We ran mBEEF on Cd substituting for In in Mg6PtIn2 (P31m) (1 in 12) (remark: doubtful: it includes the strain energy of another functional's geometry) and found that its substitution energy is 0.12 eV.

When molybdenum incorporated on the niobium sublattice in Ta6Nb2CN3 (P2/m) (1-in-4 replacement) is calculated with PET-OMAD-S (machine-learned potential), the substitution energy is 0.80 eV.

We ran rev-vdW-DF2 on vanadium incorporated on the platinum sublattice in Pt2Al3 (P-3m1) (1-in-18 replacement) (remark: doubtful: it includes the strain energy of another functional's geometry) and found that its substitution energy is 3.66 eV.

We ran vdW-DF-C09 on arsenic incorporated on the selenium sublattice in ordered GeS0.5Se0.5 (P3m1) (1-in-9 replacement) (remark: doubtful: it includes the strain energy of another functional's geometry) and found that its substitution energy is 0.74 eV.

When gallium incorporated on the aluminum sublattice in Ti3Al (Pm-3n) (1-in-8 replacement) is calculated with PET-OMAD-S (machine-learned potential), the substitution energy is -0.45 eV.

When Si substituting for Ga (site 1 of 6) in Ga2NP (Cm) (1 in 12) is calculated with DFT (PBEsol), the substitution energy is 0.33 eV.

When nickel incorporated on the hafnium sublattice in hexagonal HfB2 (1-in-8 replacement) is calculated with r2SCAN meta-GGA, the substitution energy is 4.68 eV.

When bromine incorporated on the tellurium sublattice in Zr7Te (Fm-3m) (1-in-4 replacement) is calculated with r2SCAN meta-GGA, the substitution energy is 2.10 eV.

When aluminum incorporated on the arsenic sublattice in Pd7ZnAs2Te2 (I4/mmm) (1-in-4 replacement) is calculated with DFT (PBEsol), the substitution energy is 0.33 eV.

We ran r2SCAN meta-GGA on indium incorporated on the silicon sublattice in Cu3Si (C2/m) (1-in-8 replacement) and found that its substitution energy is 0.35 eV.

When arsenic incorporated on the tin sublattice (site 2 of 8) in ordered Sn0.5Ge0.1875Si0.3125 (Pm) (1-in-16 replacement) is calculated with r²SCAN+SOC (remark: doubtful: it includes the strain energy of another functional's geometry), the substitution energy is 0.09 eV.

When tellurium incorporated on the sulfur sublattice in Cd2Hg2SSe3 (Pm) (1-in-4 replacement) is calculated with r2SCAN meta-GGA, the substitution energy is 0.42 eV.

When copper incorporated on the silicon sublattice (site 5 of 5) in SiC (P3m1) (1-in-35 replacement) is calculated with DFT (PBEsol), the substitution energy is 5.30 eV.

When yttrium incorporated on the tantalum sublattice in MAX-phase Ta2GaC (1-in-16 replacement) is calculated with HSE06 hybrid DFT, the substitution energy is 0.47 eV.

When nitrogen incorporated on the phosphorus sublattice in ordered chalcopyrite ZnSnP2 (1-in-16 replacement) is calculated with DFT-LDA, the substitution energy is 0.69 eV.

When iron incorporated on the platinum sublattice (4-fold site) in Sr2IrPt3Al4 (C222) (1-in-9 replacement) is calculated with DFT (PBEsol), the substitution energy is 2.48 eV.

When mercury incorporated on the silver sublattice (5-fold site) in triclinic Ag2Mo2O7 (1-in-8 replacement) is calculated with r²SCAN+rVV10 (remark: doubtful: it includes the strain energy of another functional's geometry), the substitution energy is 0.74 eV.

When indium incorporated on the aluminum sublattice (14-fold site) in Fe4Al3Si (P4/mmm) (1-in-12 replacement) is calculated with optB86b-vdW (remark: doubtful: it includes the strain energy of another functional's geometry), the substitution energy is 2.05 eV.

When magnesium incorporated on the iron sublattice in full-Heusler FeCo2Ge (1-in-8 replacement) is calculated with DFT (PBEsol), the substitution energy is -0.31 eV.

When Se substituting for Te (site 3 of 6) in MgHg2Te3 (P3m1) (1 in 18) is calculated with HSE06 hybrid DFT (remark: doubtful: it includes the strain energy of another functional's geometry), the substitution energy is -0.18 eV.

When chlorine incorporated on the selenium sublattice in Cd3S2Se (Fdd2) (1-in-4 replacement) is calculated with DFT (PBEsol), the substitution energy is 0.38 eV.

We ran HSE06+D3(BJ) on zinc incorporated on the copper sublattice in CuH6N2Br (C2/c) (1-in-4 replacement) (remark: doubtful: it includes the strain energy of another functional's geometry) and found that its substitution energy is 1.60 eV.

When tin incorporated on the tantalum sublattice in gamma′-TaCo3 (1-in-8 replacement) is calculated with rev-vdW-DF2 (remark: doubtful: it includes the strain energy of another functional's geometry), the substitution energy is 1.55 eV.

We ran PET-MAD-S 1.6 (machine-learned potential) on Si substituting for Al in Hf2ZrAl (P4/mmm) (1 in 8) and found that its substitution energy is -0.41 eV.

We ran PET-OMAD-S (machine-learned potential) on cadmium incorporated on the ruthenium sublattice (site 2 of 2) in 9R-BaRuO3 (R-3m) (1-in-6 replacement) and found that its substitution energy is 1.10 eV.

When palladium incorporated on the bismuth sublattice (site 2 of 2) in SrBi2O4 (C2/m) (1-in-8 replacement) is calculated with rVV10, the substitution energy is 2.60 eV.

When hafnium incorporated on the vanadium sublattice in TiV4W (F-43m) (1-in-16 replacement) is calculated with mBEEF (remark: doubtful: it includes the strain energy of another functional's geometry), the substitution energy is 1.28 eV.

When vanadium on a lattice site in Si-III (1-in-64 replacement) is calculated with r2SCAN meta-GGA, the substitution energy is 1.34 eV.

We ran HSE06 hybrid DFT on platinum incorporated on the iridium sublattice in Sr5Ir3O12 (P-62m) (1-in-6 replacement) and found that its substitution energy is 0.22 eV.

When selenium incorporated on the phosphorus sublattice (8-fold site) in CsZn4P3 (P4/mmm) (1-in-12 replacement) is calculated with r²SCAN+SOC (remark: doubtful), the substitution energy is 0.01 eV.

When Cd substituting for Ca in Ca2CuO3 (Immm) (1 in 10) is calculated with r2SCAN meta-GGA, the substitution energy is 4.26 eV.

We ran DFT (PBEsol) on Pb substituting for In in Cu17In2 (R-3m) (1 in 4) and found that its substitution energy is 0.48 eV.